Simulation summary

| Formula | Space group | System | Method | Remark | Initial-state N 1s core-level shift (CLS) in binding energy vs. pristine bulk, mean over 3 atoms 1.9 Å from the defect centre [eV] | Initial-state N 1s core-level binding energy shift relative to the pristine crystal for an atom 2.8 Å from the defect center [eV] | Initial-state Si 2p core-level shift (CLS) in binding energy vs. pristine bulk, mean over 4 atoms 2.9 Å from the defect centre [eV] | Initial-state N 1s core-level binding energy shift relative to the pristine crystal for an atom 2.9 Å from the defect center [eV] | Initial-state Si 2p core-level shift (CLS) in binding energy vs. pristine bulk, mean over 2 atoms 3.0 Å from the defect centre [eV] | Initial-state N 1s core-level shift (CLS) in binding energy vs. pristine bulk, mean over 2 atoms 3.5 Å from the defect centre [eV] |
|---|---|---|---|---|---|---|---|---|---|---|
| beta-silicon nitride | No. 176 | lead on the silicon site, in the q = -2 charge state | r2SCAN meta-GGA | such values missed their lab check | -2.17 | -3.39 | -1.27 | -0.69 | -1.28 | -0.66 |